HSE06-D3(BJ)//r²SCAN+rVV10 with a CCSD(T) cluster correction gives the etch step (*N)2(*NH)Si(OCH3) + HF(g) → (*N)2SiF(OCH3)···*NH2 (HF adding across the Si-N back bond (to *NH)) on β-Si3N4(0001) with 6.0 NH2 and 6.0 NH per nm² (1.50 nm² cell) (remark: not checked against measurements) an adsorption energy before reaction (negative if bound) of -0.69 eV and a reaction energy (from the separated reactants to the product) of 0.52 eV. r²SCAN-D4//ωB97X-D3(BJ) predicts that the gas-phase dissociative electron attachment e⁻ + ZnMe(SiCl3) → Zn(SiCl3) + CH3⁻ (remark: not checked against measurements) has a thermochemical threshold energy at 0 K of 2.95 eV.